Calculations on LaY$_{2}$In$_{3}$ (space group P4/mmm, #123) with PBEsol yield a DOS within ~0.4 eV of E$_{F}$ of 0.621 states/eV per atom. With PBEsol, we obtain for a neutral Al vacancy in Sr3NiAl3Ge2 (space group P31m) (27-atom cell) a DOS within ~0.4 eV of E$_{F}$ of 0.499 states/eV per atom. With HSE06, we obtain for Ti$_{4}$Rh$_{5}$Cu (space group P4/mmm, #123) a DOS within ~0.4 eV of E$_{F}$ of 0.576 states/eV per atom. Calculations on a neutral Ti monovacancy (16-fold site) in Ti$_{4}$V$_{9}$ (space group R$\bar{3}$m, #166) (cell size N$_{atoms}$ = 52) with HSE06 yield a DOS within ~0.4 eV of E$_{F}$ of 1.022 states/eV per atom. With HISS, we obtain for a Lu-on-Sc substitution in ScNi$_{2}$Al$_{2}$ (space group P4/nmm, #129) (1 in every 8 substituted) a DOS within ~0.4 eV of E$_{F}$ of 0.435 states/eV per atom. Calculations on Zr$_{3}$NbS$_{8}$ (space group R$\bar{3}$m, #166) with HSE12s yield a DOS within ~0.4 eV of E$_{F}$ of 0.296 states/eV per atom. Calculations on a neutral Sb monovacancy (next to 4 In) in In$_{4}$BSb$_{5}$ (space group Cm, #8) (cell size N$_{atoms}$ = 30) with LDA yield a DOS within ~0.4 eV of E$_{F}$ of 0.216 states/eV per atom. With r²SCAN, we obtain for a Br-on-Se substitution (site 1 of 3) in ordered Sc$_{2}$S$_{0.5}$Se$_{2.5}$ (space group C2/m, #12) (1 in every 15 substituted) a DOS within ~0.4 eV of E$_{F}$ of 0.083 states/eV per atom. Calculations on HfTi$_{3}$C$_{2}$N$_{2}$ (space group Pmmm, #47) with SCAN yield a DOS within ~0.4 eV of E$_{F}$ of 0.288 states/eV per atom. With OFR2, we obtain for L12 ZrPt3 (space group Pm-3m) a DOS within ~0.4 eV of E$_{F}$ of 0.314 states/eV per atom. Calculations on a neutral Al-on-Si antisite in La$_{3}$PdAl$_{3}$Si$_{2}$ (space group P31m, #157) (cell size N$_{atoms}$ = 27) with r²SCAN yield a DOS within ~0.4 eV of E$_{F}$ of 0.460 states/eV per atom. With PBEsol, we obtain for Cu7GaSi2 (space group I4/mmm) a DOS within ~0.4 eV of E$_{F}$ of 0.307 states/eV per atom. Calculations on Hf$_{2}$Cr$_{3}$Si (space group P6$_{3}$/mmc, #194) with PBEsol yield a DOS within ~0.4 eV of E$_{F}$ of 0.892 states/eV per atom. With optB88-vdW, we obtain for TaSn$_{2}$ (space group P3$_{1}$12, #151) a DOS within ~0.4 eV of E$_{F}$ of 0.432 states/eV per atom. Calculations on an Al-on-B substitution in LaCoBN (space group P4/nmm, #129) (1 in every 8 substituted) with r2SCAN+SOC yield a DOS within ~0.4 eV of E$_{F}$ of 0.292 states/eV per atom. Calculations on a Mo-on-W substitution in Ti$_{2}$WC$_{2}$ (space group R3m, #160) (25% Mo-doped) with MS-PBEl yield a DOS within ~0.4 eV of E$_{F}$ of 0.325 states/eV per atom. Calculations on a neutral Si-on-Cu antisite in ZrNbCu2Si4 (space group P4mm) (32-atom cell) with HISS yield a DOS within ~0.4 eV of E$_{F}$ of 0.195 states/eV per atom. With rev-vdW-DF2, we obtain for an Al-on-Zn substitution in ScHf$_{2}$Rh$_{4}$Zn (space group R$\bar{3}$m, #166) (1 in every 4 substituted) a DOS within ~0.4 eV of E$_{F}$ of 0.597 states/eV per atom. With rev-vdW-DF2, we obtain for A15 V$_{3}$Pt (space group Pm$\bar{3}$n, #223) a DOS within ~0.4 eV of E$_{F}$ of 1.260 states/eV per atom. With r2SCAN+SOC, we obtain for a Zr-on-Ca substitution in CaAgZn$_{4}$ (space group F$\bar{4}$3m, #216) (1 in every 4 substituted) a DOS within ~0.4 eV of E$_{F}$ of 0.408 states/eV per atom. Calculations on RbEuS$_{2}$ (space group R$\bar{3}$m, #166) with PBEsol+SOC yield a DOS within ~0.4 eV of E$_{F}$ of 1.209 states/eV per atom, a highest spin moment of any atom of 6.157 Bohr magnetons and a maximum absolute site-resolved orbital moment m$_{orb}$ of 0.853 Bohr magnetons. Calculations on a neutral La interstitial in LaZrGe (space group P4/nmm) (24-atom cell) with HSE06 yield a DOS within ~0.4 eV of E$_{F}$ of 0.696 states/eV per atom. Calculations on a Ga-on-Sn substitution (site 1 of 2) in Ni$_{6}$AuIn$_{3}$Sn$_{2}$ (space group Pmm2, #25) (1 in every 4 substituted) with r²SCAN yield a DOS within ~0.4 eV of E$_{F}$ of 0.610 states/eV per atom. Calculations on LaMnRhGe$_{2}$ (space group I$\bar{4}$m2, #119) with optPBE-vdW yield a DOS within ~0.4 eV of E$_{F}$ of 0.703 states/eV per atom and a highest spin moment of any atom of 2.596 Bohr magnetons.